Simulation summary

An O atom (neighbours Ga at 1.88 Å (which has 4 O), Zn at 1.93 Å (4 O), Zn at 2.00 Å (4 O), In at 2.39 Å (6 O)) in amorphous In-Ga-Zn oxide (In:Ga:Zn = 4:1:1) (defect-free, quenched sample 7, 1 eV broadening, energy scale calibrated to ZnO's measured peak) was studied in r2SCAN with half a core hole (remark: not checked against measurements; a learned potential made the glass), where its oxygen K-edge photoabsorption cross section at peak 1 of 3 equals 1.09 Mb, its O K-edge absorption cross section at the 2nd of 3 peaks equals 1.19 Mb and its photoabsorption cross-section σ at the 3rd of 3 O K-edge peaks equals 0.45 Mb.
Within optB88-vdW//rev-vdW-DF2, the dissociation of adsorbed SiH3CH3 into adsorbed CH3 and SiH3 on Si-terminated NbSi2(10-12) with 16.3 preadsorbed F atoms per nm² (A = 1.53 nm²) (remark: not checked against measurements; the surface itself rearranges; it may split as it lands; the layer rearranges into a higher form than its reference, and a lower one may exist; the layer has a lower arrangement that the search missed; may include a further rebuilding of the surface) is found to have a reaction energy relative to isolated adsorbed species, without coadsorbate interactions of 0.75 eV.
Cr interstitial migration in hexagonal Si3 Ti5 (P6_3/mcm) was studied in PBEsol on r2SCAN geometries, where its Cr magnetic moment in the lowest-energy configuration equals 0.96 μB.
Within RPBE//rev-vdW-DF2, the surface reaction CH3CH2OH(ads) + F(ads) → CH3CH2O(ads) + HF(ads) on Ru(0001) bearing 11.8 preadsorbed F per nm² (A = 1.02 nm²) (remark: not checked against measurements; an adsorbed state may be short-lived) is found to have a reaction energy relative to isolated adsorbed species, without coadsorbate interactions of 0.28 eV.
a parallel bilayer of GaSe-type InS on SnSe2 in AbC CaaC stacking (stacking sequence read from the bottom up, capital letters denote anions, lattice-matched by strain) was studied in optB86b-vdW (remark: not checked against measurements; sensitive to the choice of valence shells), where its energy relative to AbC AbbA stacking equals 89.94 meV per unit cell and its interlayer distance between facing atomic planes equals 3.713 Å.
Within RPBE on r2SCAN geometries, an additional potassium atom in the amorphous W4N matrix (seeded in the largest open-volume sites and relaxed, site-averaged) (remark: the same calculation in r2SCAN missed its lab check; a learned potential made the glass; single hops understate the barrier to diffusion) is found to have a lowest hopping barrier (single jump) of 3.18 eV and a dissolution energy at the saddle point of the lowest-barrier hop, relative to bulk K of 7.65 eV.
Within r2SCAN on HSE06 geometries, the Ga_As-Ga_As complex in As1 Ga1 (charge +1, spin 1/2, about Cs symmetry, nucleus: Ga with 3 As at 2.45 to 2.54 Å and 1 Ga at 2.56 Å, 5.14 Å from the atom with the most spin) (remark: the ground state is unsure; the isotropic part lacks core polarization; in a test radical the isotropic part was over 25% off the all-electron value) is found to have an isotropic hyperfine parameter a(⁶⁹Ga) of -23.4 MHz and a ⁶⁹Ga anisotropic hyperfine parameter b (A∥ = a + 2b) of -2.28 MHz.
Within DD-PBE0 on HSE06 geometries, the F_i-Al_Zr complex in monoclinic ZrO2 (charge -1, spin 1/2, about C1 symmetry, nucleus: F with 3 Zr at 2.15 to 2.64 Å and 3 O at 2.40 to 2.44 Å, part of the defect, 2.4 Å from the atom with the most spin) (remark: this charge is never the stable one) is found to have an a_iso(¹⁹F) of -6.15 MHz, an anisotropic ¹⁹F hyperfine constant b (A∥ = a + 2b) of -2.87 MHz and a Voronoi spin population of the atom of 0.000 electrons.
Li_i in Si (q = +1) was studied in r2SCAN + T-matrix (remark: not checked against measurements), where its lowest frequency of resonant phonon scattering, identified from phase shifts, sharp or broad equals 7.0 THz.
Within HISS, interstitial Al in α-Al2O3 (R-3c) (net spin 1 μB at charge 0 and 0 μB at charge -1, in a metastable form at charge 0) (remark: such values missed their lab check) is found to have a FWHM at 0 K of the luminescence from hole capture by a centre of charge -1 of 0.67 eV.
The reaction Bi (adatom) + P (top layer) → Bi (top layer) + P (adatom) (an adatom's exchange into the top layer) on InP(110) surface without adsorbates (surface supercell of 1.47 nm²) was studied in rev-vdW-DF2//r2SCAN+rVV10 (remark: not checked against measurements), where its activation energy barrier (Ea) equals 1.04 eV and its reverse activation barrier with an intermediate as starting state equals 0.40 eV.
Within r2SCAN on r2SCAN+rVV10 geometries, reacted SiHCl3 (split into Cl2HSi (on Cu) and Cl (on Cu)) on pristine copper (100) substrate (coverage 0.99 × 10¹⁴ cm⁻²) (remark: other products may be lower) is found to have a work function (WF) of the surface with the adsorbed species of 4.92 eV.
Within r²SCAN, a Ga atom (bonded to 4 O; 3.59 Å from the defect) at an O vacancy holding one H (charge -1; as H on metal; the missing O was bonded to 3 Ga; nearest metals Ga at 1.8 Å, Ga at 1.8 Å, Ga at 1.9 Å, Zn at 3.6 Å and Ga at 3.6 Å) in amorphous GaZnO_x (Ga/Zn = 5/1) (remark: not checked against measurements; a learned potential made the glass; metals trap two of the electrons; without the cell's charged background, about 0.2 eV higher per unit of positive charge; with the core hole its sign may differ) is found to have a Ga 1s binding energy shift in the initial-state approximation, relative to the Ga mean in the pristine film of -0.06 eV and an initial-state chemical shift of the Ga 1s XPS binding energy from the same atom's defect-free value of -0.10 eV.
Within r2SCAN with a full core hole, a random O atom in In-Ga-Zn oxide (amorphous, 2:1:1 metal atomic ratio) (undefected) (remark: such values missed their lab check; a learned potential made the glass) is found to have an arithmetic mean of the oxygen K-edge onsets of 64 sites (defined at 0.25 Mb, 1 eV spectral broadening, energy axis calibrated with the measured ZnO peak) of 531.87 eV, a min E_onset of the O K edge (64 sites, σ_abs = 0.25 Mb, broadening 1 eV, aligned to exp. ZnO peak) of 530.88 eV, a 64-site maximum of the O K-shell photoabsorption threshold Eth (0.25 Mb crossing, 1 eV smearing, calibrated to the experimental ZnO peak position) of 533.05 eV, a spread (1 s.d.) of the X-ray absorption onset at the oxygen K edge among 64 sites of 0.44 eV, a site-averaged oxygen K-edge X-ray absorption onset for the 7 atoms bound to 2 indium and 1 gallium (taken at 0.25 Mb after 1 eV broadening and calibration to the experimental peak of ZnO) of 531.85 eV and an arithmetic mean of the oxygen K-edge onsets of the 8 sites with bonds to 2 indium, 1 gallium and 1 zinc atoms (defined at 0.25 Mb, 1 eV spectral broadening, energy axis calibrated with the measured ZnO peak) of 532.01 eV.
Within HSE06-D3(BJ)//r2SCAN+rVV10, the etch step (*Ge)(*GeH)2GeBr + HBr(g) → (*Ge)(*GeH)GeBr2 + *GeH2 (HBr breaking the Ge-Ge chain bond) on H-Ge(110) surface with each top Ge atom singly terminated (in-plane cell area of 1.36 nm²) (remark: not checked against measurements) is found to have a ΔE_ads prior to reaction (< 0 when bound) of -0.30 eV and a product energy relative to the separated reactants of 1.04 eV.
the gas-phase ligand exchange RhF6 + SiH2I2 → RhF5I + SiH2FI was studied in PW6B95-D3(BJ)//ωB97X-D3(BJ) (remark: not checked against measurements; DFT didn't confirm the whole path), where its transition-state enthalpy at 298 K relative to the separated reactants, quartet path, step 2 of 2 equals -192.0 kJ/mol.
Within harmonic transition-state theory on r2SCAN+rVV10//rev-vdW-DF2, SiH2CH3* → SiHCH3* + H* on Si-terminated HfSi(210) (b < c < a) (remark: the same calculation in rev-vdW-DF2 missed its lab check on barriers) is found to have a base-10 logarithm of the forward reaction rate constant in s⁻¹ at 200 °C of 10.4, a base-10 logarithm of the forward reaction rate constant in s⁻¹ at 300 °C of 10.9, a base-10 logarithm of the forward reaction rate constant in s⁻¹ at 400 °C of 11.3 and a log₁₀(k_−1/s⁻¹), reverse step, per site with θ = 1 for each reacting adsorbate, T = 300 °C of 11.9.
AlH(CH3)2Cl on the (001) face of Al/Cu-terminated η2-CuAl in the b < c < a setting was studied in rev-vdW-DF2 (remark: this method missed its lab check), where its formation energy referenced to solid Al and gas-phase CH4, HCl and H2 equals -1.71 eV.
Within DD-r2SCAN, Al on Si's site next to O on N's site in beta-Si3N4 (P63/m) (on the N site with 3 Si neighbours at a mean 1.73 Å, net spin 1 μB at charge -1 and 0 μB at charge -2) (remark: one charge is never the lowest (negative U); the pair isn't bound at some charges; such barriers missed their lab check, and real ones can be far lower) is found to have a classical thermal barrier for electron capture from the 1D configuration-coordinate model, starting charge state -1 of 0.09 eV, a Marcus electron-capture barrier, q = -1 of 0.09 eV and a Marcus-theory energy barrier to hole capture, initial charge -2 of 2.33 eV.
Within HSE06 on r2SCAN+rVV10 geometries, layered hexagonal (held flat) AlN with Mg on 25% of the cation sites and Zr on 25% of the cation sites, with the dopants confined to every second basal plane (σ = 0, Al24Mg12Zr12N48 supercell) (remark: not checked against measurements) is found to have a ΔE vs. wurtzite (B4) of 57.3 meV per formula unit.
Within LAK on r2SCAN geometries, an O atom (bonded to 3 In and 1 Ga at 1.91 to 2.41 Å) in In-Ga-Zn oxide (amorphous, 1:4:1 metal atomic ratio) (melt-quench model no. 4, without defects) (remark: such values missed their lab check; a learned potential made the glass) is found to have an oxygen-17 quadrupolar coupling C_Q of -1.92 MHz.
Within HSE, the P_Ge-Hf_Ge complex in alpha-quartz GeO2 (charge state 0, total spin 1/2, approximate point group C1) (remark: this charge is never the stable one) is found to have a total spin population on the Ge atoms of 0.56 electrons, a total spin population on the Hf atoms of 0.01 electrons, a total spin population on the O atoms of 0.44 electrons and a total spin population on the P atoms of 0.00 electrons.
Within HSE, Mg_B in c-BN (global-minimum configuration found for each charge state) (remark: one charge would lose its carrier to a band; not checked against measurements) is found to have a (+1/0) level relative to the valence band maximum of -0.01 eV, a pressure coefficient of the (+1/0) charge transition level with respect to the valence band edge of 0 meV/GPa and a pressure coefficient of the (+1/0) transition level relative to the conduction band, as depth below the CBM of 4 meV/GPa.
a shorted MIM capacitor with a wurtzite Al0.67Sc0.33N(0001) dielectric and Pt(111) electrodes (8 cation planes thick, ordered alloy (minority cations in zigzag chains), epitaxially strained fcc Pt, ideally abrupt interfaces, single polar domain, Nb as the top electrode's first atomic plane, P down, away from the top interface) was studied in PBEsol on r2SCAN+rVV10 geometries (remark: the same calculation in HSE06 missed its lab check; an electrode reconstructed), where its n-type SBH (polarization away from the interface) equals 0.62 eV, its electron barrier Φe at the interface with positive bound polarization charge equals 1.95 eV, its p-type Schottky barrier with polarisation pointing away from the interface equals 2.30 eV and its depth of the valence-band maximum below the electrode Fermi level (P toward the interface) equals 0.97 eV.